First-principles data

At the HSE06 level, the (110) surface of Ba2Sn3O8 (C2/m) (11.4 Å film) shows a conduction band minimum below the vacuum level of 2.29 eV. At the HSE06 level, the (11-20) surface of BaCuBi (P-6m2) (4.6 Å film) shows a computed band-gap energy of 0.95 eV. At the r2SCAN level, the Se_{Te} defect in LaYBiTe (#160) (1/7 substitution) shows a mean density of states in a window of roughly ±0.4 eV centred on EF of 0.456 states/eV per atom. According to optB88-vdW, the Se_{S}^0 defect (site 3 of 3) in TaMoS3Se (#164) (supercell of 36 atoms) has a mean density of states in a window of roughly ±0.4 eV centred on EF of 0.335 states/eV per atom.